First-principles data

Formula & Space group & System & Theory & Hole eff. mass (directional harmonic avg.) [m_e] \\
\hline
Al$_{3}$SbAs$_{2}$ & P3m1 & -3% biaxial strain in the (0001) plane & GLLB-SC & 0.269 \\